DFT results

| Formula | Symmetry | System | Theory | Binding energy (positive if they attract) (In_Hf(0) + Zr_Hf(0) → In_Hf–Zr_Hf(0)) [eV] | Binding energy (positive if they attract) (In_Hf(-1) + Zr_Hf(0) → In_Hf–Zr_Hf(-1)) [eV] |
|---|---|---|---|---|---|
| monoclinic HfO2 | P21/c | In on Hf's site next to Zr on Hf's site | HSE06 | 0.01 | 0.02 |